Computed values

## L12 Cu3Ag (space group Pm-3m), (110) surface
r²SCAN results
electron work function: 4.45 eV

## V6CrSi (space group Pm-3), (312) surface
r²SCAN results
electron work function: 3.91 eV

## LaRu3B2 (space group P6/mmm), (11-21) surface
r²SCAN results
electron work function: 3.44 eV

## orthorhombic MnNiGe (space group Pnma), (101) surface
r²SCAN results
electron work function: 4.33 eV

## UPt8 (space group I4/mmm), (211) surface
r²SCAN results
electron work function: 4.68 eV

## anti-CdI2-type W2C, (01-11) surface
r²SCAN results
electron work function: 4.55 eV
expt.: W2C (phase not stated): work function 4.58 eV (Richardson value, A = 190 A/cm2K2, thermionic emission)

## Cu4Ge (space group I4/m), (110) surface
r²SCAN results
electron work function: 4.73 eV

## MnP-type PdGe, (101) surface
GGA-PBEsol results
electron work function: 4.80 eV

## Ta4V9 (space group R-3m), (11-26) surface
r²SCAN results
electron work function: 4.01 eV

## Mg4Ag5In (space group P4/mmm), (110) surface
r²SCAN results
electron work function: 4.15 eV

## Mo2O3 (space group P4/mbm), (100) surface
r²SCAN results
electron work function: 5.66 eV

## Zr4RuTe4 (space group I4/m), (110) surface
r²SCAN results
electron work function: 3.53 eV

## Li3La4Bi8 (space group P-4m2), (114) surface
r2SCAN+rVV10 results
electron work function: 4.11 eV

## MnNi4Al3 (space group R-3m), (01-15) surface
r²SCAN results
electron work function: 4.43 eV

## C15 CaPd2, (311) surface
r²SCAN results
electron work function: 3.54 eV

## Ti6C (space group P-31m), (10-10) surface
r²SCAN results
electron work function: 3.33 eV

## Pd13B2 (space group P-1), (-212) surface
RPBE results
electron work function: 4.85 eV

## LaAg3Au (space group P21/m), (201) surface
r²SCAN results
electron work function: 3.67 eV

## A15 V3Ir (space group Pm-3n), (310) surface
r2SCAN+rVV10 results
electron work function: 4.44 eV

## ordered RhIn0.5Ga0.5 (space group P4/mmm), (001) surface
r²SCAN results
electron work function: 3.83 eV

## La2SnSe5 (space group Pbam), (100) surface
r2SCAN+rVV10 results
electron work function: 5.50 eV

## BaAl11 (space group I41/amd), (101) surface
r²SCAN results
electron work function: 3.61 eV

## Nb3Ge2 (space group P4/mbm), (100) surface
GGA-PBEsol results
electron work function: 3.95 eV

## HfCo2B2 (space group I4/mmm), (103) surface, no spin
r²SCAN results
electron work function: 4.37 eV

## half-Heusler LiGaSn (space group F-43m), (210) surface
r2SCAN+rVV10 results
electron work function: 3.89 eV

## HfSi (space group Cmcm), (111) surface
r²SCAN results
electron work function: 4.21 eV

## YNiAl5 (space group P4/mmm), (112) surface, no spin
r²SCAN results
electron work function: 4.20 eV

## Hf2Si (space group I4/mcm), (103) surface
LDA results
electron work function: 4.02 eV

## NbAs2 (space group C2/m), (10-1) surface
r²SCAN results
electron work function: 5.11 eV

## V3CrC (space group C2/m), (10-1) surface, no spin
r²SCAN results
electron work function: 3.75 eV

## Cu6Sn5 (space group C2/c), (132) surface
r²SCAN results
electron work function: 4.45 eV

## GdHf2N3 (space group P-3m1), (10-12) surface
r²SCAN results
electron work function: 1.84 eV